First-principles data

Compound; Space group; experiment; Functional; Formation energy per atom [eV per atom]
InGa7O12; P-1; -; r²SCAN; -2.05
corundum-type Ga2O3; -; Ga2O3 (C2/m): formation enthalpy -259.9 kcal/mol, or -2.254 eV/atom (298 K); r2SCAN+rVV10; -2.14
tetragonal Hf2IrN2; I4/mmm; -; GGA-PBEsol; -1.52
ZrCuSiAs-type LaZnAsO; P4/nmm; -; HSE; -2.01
monoclinic MnNb2Te6; C2/m; -; r²SCAN; -0.47
tetragonal Ta2Ga; P42/mnm; -; r²SCAN; -0.28
monoclinic Pt6Si5; P21/m; -; r²SCAN; -0.71
tetragonal MoRh6Sn; P4/mmm; -; r²SCAN; -0.30